Simulation summary

The vacancy-nitrogen pair (V_O–N_O) in α-quartz GeO₂ was studied in PBE0 (remark: N_O–v_O(0) has rearranged away from the named sites; N_O–v_O(-1) has rearranged away from the named sites), where its transition level above valence band (0/-1) equals 4.49 eV.
The scandium-scandium pair (Sc_Hf–Sc_Hf) in HfZrO₄ (space group Pc) (an ordered alloy) was studied in HSE06 hybrid DFT, where its binding energy (positive if they attract) (Fermi level at mid-gap) equals -0.15 eV, its binding energy (positive if they attract) (Fermi level at the conduction band's bottom) equals -0.15 eV and its binding energy (positive if they attract) (between neutral defects) equals 1.09 eV.
The (40-1) surface of MnTa2Se6 (space group C2/m) (ending in Se over Ta) was studied in r2SCAN+rVV10, where its outer atoms move out from slab middle (Se) equals 0.28 Å.
Within r2SCAN+rVV10 with HSE06 band edges, fluorine at the tellurium position (F_Te) in MgCd₃Te₄ (space group P4̄3m) is found to have a transition level above valence band (+1/-1) of 1.35 eV and a transition level below conduction band (+1/-1) of 0.64 eV.
Within r2SCAN with HSE06 band edges, an interstitial hydrogen atom (Hᵢ) in Dy₂OS₂ (space group P2₁/c) (in the growth that favours it most) is found to have a formation energy with Fermi level in mid gap of 1.79 eV.
Within r2SCAN meta-GGA, the (001) facet of Sc₅HfN₄ (space group C2/m) (top layer a half-occupied layer of Sc, then Sc and N) is found to have a work function of 3.52 eV.
Interstitial H in CuInHfS4 (space group Imma) was studied in HSE06 hybrid DFT (remark: further charges may be stable), where its transition level above valence band (+1/-1) equals 1.19 eV and its transition level below conduction band (+1/-1) equals 0.11 eV.
Within r2SCAN meta-GGA, the (010) facet of wollastonite (CaSiO₃) (space group P1̄) (top layer Si, then CaO, from the bulk band edges) is found to have an ionization potential of 5.88 eV.